Computed values

Crystal, Symmetry, Theory, Remark, Formation energy from the elements [eV atom⁻¹], measured
rhombohedral TaVCN, R-3m, TPSS, doubtful: it includes the strain energy of another functional's geometry, -0.79, -
SnMoS2Se2, P-3m1, r2SCAN+rVV10, -, -0.49, -
PbSnCdSe3, Imm2, r2SCAN meta-GGA, -, -0.56, -
rhombohedral La4PTe3, R-3m, r2SCAN meta-GGA, -, -1.87, -
Cs2KMoBrCl5, I4mm, SevenNet-l3i5 (machine-learned potential), -, -1.58, -
cubic Y2O3, Ia-3, r2SCAN meta-GGA, -, -3.94, "formation enthalpy = -455.4 kcal/mol (cubic, 298 K)"
orthorhombic MgZnO2, Pna2_1, DFT (PBEsol), -, -2.11, -
Pb3Mg3S2Se4, Cm, r2SCAN meta-GGA, -, -0.99, -
rhombohedral Sr3Bi2O4Te2, R-3m, HSE06+D3(BJ), doubtful: it includes the strain energy of another functional's geometry, -1.70, -
tetragonal Sc5As4S, I4/mmm, r2SCAN+SOC, doubtful: it includes the strain energy of another functional's geometry, -1.74, -
La3Au2, I4/mmm, r2SCAN+SOC, -, -0.69, -
PbHg5Se6, C2/m, MACE-MPA-0 (machine-learned potential), -, -0.17, -